Q: What does DFT-PBEsol give for the band of the Si-O stretch of OH bonded to Si (mixed with the motion of the slab's own bonds; bend of OH bonded to Si; 7 modes per cell) at the reacting site after the step Sn-O-H* + HfCl4 → Sn-O-HfCl3* + HCl (earlier: SnCl4 binds at O-H and loses Cl as HCl, then H2O replaces the grafted group's Cl with OH, releasing HCl (three times)) on SiO2(101) (α-cristobalite, 4.9 single silanols/nm²) (1.6 nm² per periodic cell) (remark: the product may have lower forms)?
A: The mean length of the stretching bonds is 1.628 Å.